First-principles data

## Au4AgPt [Cmcm], (001) facet, slab: large
RPBE results
adsorption energy of OH by RPBE: 1.20 eV
adsorption energy of OOH by RPBE: 4.50 eV
adsorption energy of OH less that of OOH by RPBE: -3.3 eV

## Gd2YO3ClF2 [P-3m1]
r2SCAN+rVV10 results
density: 6.25 g/cm³
energy above competing phases: 16 meV/atom
cohesive energy: 6.68 eV/atom

## CaNaSiTe3 [C2/m]
r2SCAN meta-GGA results
density: 3.99 g/cm³
energy above competing phases: 2 meV/atom
cohesive energy: 3.46 eV/atom

## MgCa3Sb2N6 [C2/m]
r2SCAN+rVV10 results
magnetic moment: 0.00 μB/atom

## calcium monoselenide [P63/mmc], (10-12) facet
r2SCAN meta-GGA results
surface energy: 0.70 J/m2

## In4Sb3Se [I-42m], (110) facet
r2SCAN+rVV10 results
surface energy: 0.51 J/m2

## LiSi6N4 [Cc]
r2SCANh results
calculated band gap: 1.38 eV

## TiHf5C6 [P-3m1], (01-14) facet
r2SCAN meta-GGA results
adsorption energy of whole NH3 in r2SCAN: -0.95 eV

## BiAc3S3 [Cc], no spin
r2SCAN+rVV10 results
calculated band gap: 1.09 eV

## Ti8ScNi4Mg3O24 [R-3], V_O[0]
r2SCAN meta-GGA results
change of the net moment by a vacancy: 0.00 μB

## Al3CdAg4 [P3m1]
r2SCAN meta-GGA results
density: 7.59 g/cm³
energy above competing phases: 39 meV/atom
cohesive energy: 2.93 eV/atom
states at Fermi level: 0.19 per eV per atom

## TcMo3W24GeAs [P4mm]
r2SCAN meta-GGA results
flatness of the equilibrium shape: 5.51
formation energy of a 5 nm particle: 0.250 eV per atom